Calculated properties

We ran r²SCAN+SOC on FrAu3S2 (P-3m1) and found that its hole effective mass (harmonic mean over directions) is 0.614 m0.

When Zr3InN (No. 221) is calculated with GGA-PBEsol (remark: without LO-TO splitting), the highest optical phonon frequency at Γ is 519 cm^-1.

When Cd2HgZnTe4 (No. 6) is calculated with AM05 (remark: doubtful: it includes the strain energy of another functional's geometry), the formation enthalpy is -0.34 eV atom⁻¹.

When LiSiNO (No. 59) is calculated with r²SCAN, the static k value is 16.0.

When Mg3CdTeS3 (R3m) (+1% uniaxial strain along [11-20], other dimensions held) is calculated with r²SCAN50, the calculated direct gap Eg,dir is 4.876 eV.

When TaGa2Al3 (No. 115) is calculated with HSE (remark: without LO-TO splitting), the highest optical phonon frequency at Γ is 325 cm^-1.

When TaIrPtNi (Pmmm) is calculated with MACE-MPA-0 (machine-learned potential), the arithmetic mean of the Voigt and Reuss shear moduli is 142.3 GPa, the Young's modulus (Voigt–Reuss–Hill average) is 368.1 GPa, the polycrystalline Poisson's ratio ν (Hill average) is 0.294, the longitudinal sound speed in the polycrystalline material is 5.211 km/s, the vt (polycrystal) is 2.817 km/s and the θD from the mean sound velocity is 383.7 K.

When Hf2CS (No. 160) is calculated with GGA-PBEsol, the density of states within about 0.2 eV of the Fermi energy is 0.107 states/eV per atom, the arithmetic mean of the Voigt and Reuss shear moduli is 137.8 GPa, the Young's modulus (Voigt–Reuss–Hill average) is 332.9 GPa, the Drude ħω_p (rms average over x, y and z) is 1.674 eV, the ωp (basal plane) is 1.820 eV and the directionally averaged resistivity–mean free path product is 80.71 10⁻¹⁶ Ω m².